| crystal | symmetry | system | functional | density of states within about 0.4 eV of the Fermi level [states/eV per atom] |
|---|---|---|---|---|
| cubic VCo3 | Pm-3m | - | WC | 1.000 |
| Chevrel-phase YMo6S8 | R-3 | - | HSE | 0.304 |
| hexagonal YPt6B2 | P6/mmm | V_B^0, simulation box of 54 atoms | r²SCAN | 0.320 |
| orthorhombic Hf3Co | Cmcm | - | OFR2 | 1.174 |
| triclinic Zr5TaAsN5 | P1 | far configuration | r²SCAN | 0.348 |
| monoclinic Ga3Al2N2Sb3 | Cm | - | DFT-LDA | 0.149 |
| cubic Co2PtTe4 | Fd-3m | V_Pt^0, simulation box of 28 atoms | GGA-PBEsol | 0.459 |
| LaNi3Cu2 | P6/mmm | neutral Cu vacancy, 36-atom cell | r²SCAN+SOC | 0.664 |